Calculated properties

When Ni₂InAlO₅ (Pmma) is calculated with r²SCAN+U, the formation energy is -1.99 eV/atom.

When SrB2O3(OH)2 (P21) is calculated with HSE, the calculated least direct gap is 7.62 eV.

When ZrSi3 (Cmcm) is calculated with r²SCAN, the density is 4.19 g/cm³, the energy above competing phases is 47 meV/atom, the cohesive energy is 5.37 eV/atom and the states at Fermi level is 0.19 per eV per atom.

When SrCrCoPdP₃ (P4mm) is calculated with r²SCAN, the volume is 18.4 Å³/atom.

When hexagonal-diamond Ge (P63/mmc) is calculated with r²SCAN, the density is 5.28 g/cm³ and the cohesive energy is 3.86 eV/atom. When Ge (Fd-3m) is measured, the density is 5.33 g/cm³ (300 K, intrinsic). When Ge (diamond structure, Fd-3m) is measured, the cohesive energy is 3.85 eV per atom (single crystal).

We ran GGA-PBEsol on CrAl₄C₄ (P2₁/m) and found that its largest atomic moment is 1.59 μB, its magnetisation is 0.00 T, its size of the spin polarisation at Fermi level is 0.00 % and its lead of parallel spins over the best other order is -8 meV per magnetic atom.

When ZnInHfN₃ (Pca2₁) is calculated with r²SCAN, the density is 7.49 g/cm³, the energy above competing phases is 36 meV/atom and the cohesive energy is 4.88 eV/atom.

We ran HSE on Fe₂TiO₅ (C2) and found that its mean altermagnetic splitting in HSE06 is 0.056 eV.

We ran HSE on Na2BeO2 (C2/m) and found that its calculated least direct gap is 4.32 eV.

When BeMnF₆ (Cc) is calculated with r²SCAN, the volume is 11.1 Å³/atom.

When CsRbKAuPb₃Sn (Pmn2₁) is calculated with r²SCAN+rVV10, the density is 6.35 g/cm³, the energy above competing phases is -3 meV/atom and the cohesive energy is 2.75 eV/atom.

We ran r²SCAN on Sc₂₉Ta₈Ag₃₈Al₅ (P4/mmm) and found that its density is 7.65 g/cm³, its energy above competing phases is 18 meV/atom, its cohesive energy is 4.11 eV/atom and its states at Fermi level is 0.55 per eV per atom.

We ran HSE on Zr₃Nb₄N₈ (P2/m) and found that its calculated band gap is 0.00 eV.

When Mg₃O₂(TeO₃) (P-1) is calculated with r²SCAN+rVV10, the density is 4.47 g/cm³, the energy above competing phases is 114 meV/atom and the cohesive energy is 4.80 eV/atom.

We ran r²SCAN+U+rVV10 on CrTiF8 (C2/c) (remark: the magnetic order is undecided) and found that its magnetic moment is 0.20 μB/atom.

When Sc15Si20Bi6 (P-62m) (no spin) is calculated with r²SCAN+rVV10, the formation energy is -0.59 eV/atom.

When SrCa₂H₆ (Pnma) is calculated with r²SCAN, the magnetic moment is 0.00 μB/atom.

We ran r²SCAN on Fe₄CoPd₆Pt₇ (Pmm2) and found that its density is 14.67 g/cm³, its energy above competing phases is 10 meV/atom, its cohesive energy is 5.10 eV/atom and its states at Fermi level is 0.57 per eV per atom.

When Zn3CoTe5 (P21) is calculated with r²SCAN+rVV10, the density is 6.24 g/cm³, the energy above competing phases is 57 meV/atom, the cohesive energy is 2.87 eV/atom and the states at Fermi level is 0.08 per eV per atom.

When the MgZn₇Co₁₆S₃₂ (210) surface (P-43m) (no spin) is calculated with r²SCAN (remark: may be polar), the surface energy is 1.15 J/m2.

We ran r²SCAN on Mn₂Os₂O₇ (I4₁22) and found that its bulk modulus is 152 GPa.

We ran r²SCAN on In₂SiO₅ (P-1) and found that its calculated band gap is 3.04 eV.

We ran a test of r²SCAN+U's magnetic order (no splitting calculated) on NiVO(AsO₄) (Pnma) and found that its mean altermagnetic splitting in HSE06 is 0.000 eV.

When Ac2MgAgSbAs2 (R3m) is calculated with HSE, the calculated least direct gap is 1.32 eV.

When AlC₃N₅ (P2₁/c) is calculated with r²SCAN+rVV10, the calculated least direct gap is 2.44 eV.

We ran r²SCAN on TiWN₂ (P6₃/mmc) and found that its density is 11.01 g/cm³, its cohesive energy is 6.53 eV/atom and its states at Fermi level is 0.509 per eV per atom.

When Sr₃Nb₄O₁₂ (Im-3) is calculated with r²SCAN, the calculated band gap is 0.00 eV.

When Sr₂Bi₃RuO₁₂ (C2/m) is calculated with HSE, the calculated band gap is 2.17 eV.

We ran r²SCAN on Mn₂N₃ (P-3m1) and found that its bulk modulus is 60 GPa.

We ran r²SCAN on NiAlSi (P-62m) and found that its shear modulus is 45 GPa and its Young's modulus is 123 GPa.

We ran r²SCAN on BaV₂Sb₂ (C2/m) and found that its magnetic moment is 0.00 μB/atom.

When Bi (I41/amd) is calculated with r²SCAN+rVV10, the density is 10.53 g/cm³, the energy above competing phases is 68 meV/atom, the cohesive energy is 2.46 eV/atom and the states at Fermi level is 0.52 per eV per atom. Measurements on Bi (R-3m) find a cohesive energy of 210 kJ/mol (atomization enthalpy at 0 K). Measurements on Bi (α, R-3m) find a density of 9.808 g/cm³.